DFT results

Zr7Pb3C4H4 [R-3m] by PBEsol -> enthalpy of formation -0.75 eV atom⁻¹
B2AsP [P-4m2] by r²SCAN -> ρ_calc 4.19 g cm⁻³, formation energy ΔE_cp relative to the most competing phases 31 meV/atom, cohesion energy 4.92 eV atom⁻¹
Au2Zr2N [R-3m] by r²SCAN -> bulk elastic modulus 155 GPa
ZnHf3O [Cmcm] by r²SCAN -> ρ_calc 12.67 g cm⁻³, formation energy ΔE_cp relative to the most competing phases 40 meV/atom, cohesion energy 5.91 eV atom⁻¹, Fermi-level density of states 0.51 per eV per atom